DFT results

the gas-phase reaction HfCp2Cl2 → HfCp2Cl + Cl was studied in a collision-limit estimate on r2SCAN-D4//PBE0-D3(BJ) (remark: not checked against measurements), where its log10 of the upper limit to the high-pressure-limit rate constant (s⁻¹) at 200 °C equals -32.2, its log10 of the upper limit to the high-pressure-limit rate constant (s⁻¹) at 300 °C equals -23.7 and its log10 of the upper limit to the high-pressure-limit rate constant (s⁻¹) at 400 °C equals -17.7.
the gas-phase reaction V(OMe)4 → V(OMe)3 + OMe was studied in a collision-limit estimate on r2SCAN-D4//PBE0-D3(BJ) (remark: not checked against measurements), where its log10 of the upper limit to the high-pressure-limit rate constant (s⁻¹) at 200 °C equals -20.0, its log10 of the upper limit to the high-pressure-limit rate constant (s⁻¹) at 300 °C equals -13.1 and its log10 of the upper limit to the high-pressure-limit rate constant (s⁻¹) at 400 °C equals -8.3.
Within a collision-limit estimate on ωB97M(2)//PBE0-D3(BJ), the gas-phase reaction GaMe2I → GaMe2 + I (remark: not checked against measurements) is found to have a log10 of the upper limit to the high-pressure-limit rate constant (s⁻¹) at 200 °C of -20.4, a log10 of the upper limit to the high-pressure-limit rate constant (s⁻¹) at 300 °C of -14.0 and a log10 of the upper limit to the high-pressure-limit rate constant (s⁻¹) at 400 °C of -9.4.
Within a collision-limit estimate on PBE0-D3(BJ), the gas-phase reaction WF4(OH)2 → WF3(OH)2 + F (remark: not checked against measurements) is found to have a log10 of the upper limit to the high-pressure-limit rate constant (s⁻¹) at 200 °C of -32.1, a log10 of the upper limit to the high-pressure-limit rate constant (s⁻¹) at 300 °C of -23.6 and a log10 of the upper limit to the high-pressure-limit rate constant (s⁻¹) at 400 °C of -17.6.
the gas-phase reaction Mg(NEt2)2 → Mg(NEt2) + NEt2 was studied in a collision-limit estimate on ωB97M-V//PBE0-D3(BJ) (remark: not checked against measurements), where its log10 of the upper limit to the high-pressure-limit rate constant (s⁻¹) at 200 °C equals -14.4, its log10 of the upper limit to the high-pressure-limit rate constant (s⁻¹) at 300 °C equals -8.5 and its log10 of the upper limit to the high-pressure-limit rate constant (s⁻¹) at 400 °C equals -4.3.
the gas-phase reaction ZrCp(NMe2)3 → ZrCp(NMe2)2 + NMe2 was studied in a collision-limit estimate on r2SCAN-D4//PBE0-D3(BJ) (remark: not checked against measurements), where its log10 of the upper limit to the high-pressure-limit rate constant (s⁻¹) at 200 °C equals -15.7, its log10 of the upper limit to the high-pressure-limit rate constant (s⁻¹) at 300 °C equals -9.5 and its log10 of the upper limit to the high-pressure-limit rate constant (s⁻¹) at 400 °C equals -5.1.
the gas-phase reaction SnH3(OEt) → SnH2(OEt) + H was studied in a collision-limit estimate on ωB97M(2)//PBE0-D3(BJ) (remark: not checked against measurements), where its log10 of the upper limit to the high-pressure-limit rate constant (s⁻¹) at 200 °C equals -17.5, its log10 of the upper limit to the high-pressure-limit rate constant (s⁻¹) at 300 °C equals -11.5 and its log10 of the upper limit to the high-pressure-limit rate constant (s⁻¹) at 400 °C equals -7.2.
the gas-phase reaction Ir(Me-amd)(CO)2 → Ir(CO)2 + Me-amd (Me-amd: N,N'-dimethylacetamidinato) was studied in a collision-limit estimate on CCSD(T)//PBE0-D3(BJ) (remark: not checked against measurements; spin-orbit coupling is treated only roughly; the program warned about an electronic state), where its log10 of the upper limit to the high-pressure-limit rate constant (s⁻¹) at 200 °C equals -29.6, its log10 of the upper limit to the high-pressure-limit rate constant (s⁻¹) at 300 °C equals -21.0 and its log10 of the upper limit to the high-pressure-limit rate constant (s⁻¹) at 400 °C equals -15.0.
the gas-phase reaction Cr(guan)3 → Cr(guan)2 + guan (guan: N,N'-diisopropyl-2-dimethylamidoguanidinato) was studied in a collision-limit estimate on r2SCAN-D4//PBE0-D3(BJ) (remark: not checked against measurements), where its log10 of the upper limit to the high-pressure-limit rate constant (s⁻¹) at 200 °C equals -5.7, its log10 of the upper limit to the high-pressure-limit rate constant (s⁻¹) at 300 °C equals -0.8 and its log10 of the upper limit to the high-pressure-limit rate constant (s⁻¹) at 400 °C equals 2.6.
Within a collision-limit estimate on ωB97M-V//PBE0-D3(BJ), the gas-phase reaction Ir(EtCp)(chd) → Ir(chd) + EtCp (chd: 1,3-cyclohexadiene) (remark: not checked against measurements) is found to have a log10 of the upper limit to the high-pressure-limit rate constant (s⁻¹) at 200 °C of -37.4, a log10 of the upper limit to the high-pressure-limit rate constant (s⁻¹) at 300 °C of -27.1 and a log10 of the upper limit to the high-pressure-limit rate constant (s⁻¹) at 400 °C of -19.9.
the gas-phase reaction Fe(PF3)5 → Fe(PF3)4 + PF3 was studied in a collision-limit estimate on PBE0-D3(BJ) (remark: not checked against measurements), where its log10 of the upper limit to the high-pressure-limit rate constant (s⁻¹) at 200 °C equals 3.8, its log10 of the upper limit to the high-pressure-limit rate constant (s⁻¹) at 300 °C equals 6.8 and its log10 of the upper limit to the high-pressure-limit rate constant (s⁻¹) at 400 °C equals 8.9.
Within a collision-limit estimate on ωB97M(2)//PBE0-D3(BJ), the gas-phase reaction BeI2 → BeI + I (remark: not checked against measurements) is found to have a log10 of the upper limit to the high-pressure-limit rate constant (s⁻¹) at 200 °C of -25.8, a log10 of the upper limit to the high-pressure-limit rate constant (s⁻¹) at 300 °C of -18.5 and a log10 of the upper limit to the high-pressure-limit rate constant (s⁻¹) at 400 °C of -13.4.
the gas-phase reaction Rh(hfac)(C2H4)2 → Rh(C2H4)2 + hfac (hfac: hexafluoroacetylacetonato) was studied in a collision-limit estimate on ωB97M(2)//PBE0-D3(BJ) (remark: not checked against measurements), where its log10 of the upper limit to the high-pressure-limit rate constant (s⁻¹) at 200 °C equals -25.2, its log10 of the upper limit to the high-pressure-limit rate constant (s⁻¹) at 300 °C equals -17.0 and its log10 of the upper limit to the high-pressure-limit rate constant (s⁻¹) at 400 °C equals -11.3.
the gas-phase reaction RhCp(CO)(PMe3) → RhCp(PMe3) + CO was studied in a collision-limit estimate on r2SCAN-D4//PBE0-D3(BJ) (remark: not checked against measurements; a ground state's spin is unsure), where its log10 of the upper limit to the high-pressure-limit rate constant (s⁻¹) at 200 °C equals -11.6, its log10 of the upper limit to the high-pressure-limit rate constant (s⁻¹) at 300 °C equals -6.3 and its log10 of the upper limit to the high-pressure-limit rate constant (s⁻¹) at 400 °C equals -2.6.
the gas-phase reaction TeCl(NH2) → TeCl + NH2 was studied in a collision-limit estimate on ωB97M-V//PBE0-D3(BJ) (remark: not checked against measurements; spin-orbit coupling is treated only roughly), where its log10 of the upper limit to the high-pressure-limit rate constant (s⁻¹) at 200 °C equals -8.2, its log10 of the upper limit to the high-pressure-limit rate constant (s⁻¹) at 300 °C equals -3.8 and its log10 of the upper limit to the high-pressure-limit rate constant (s⁻¹) at 400 °C equals -0.7.
the gas-phase reaction As(SMe)3 → As(SMe)2 + SMe was studied in a collision-limit estimate on ωB97M(2)//PBE0-D3(BJ) (remark: not checked against measurements), where its log10 of the upper limit to the high-pressure-limit rate constant (s⁻¹) at 200 °C equals -7.7, its log10 of the upper limit to the high-pressure-limit rate constant (s⁻¹) at 300 °C equals -3.0 and its log10 of the upper limit to the high-pressure-limit rate constant (s⁻¹) at 400 °C equals 0.2.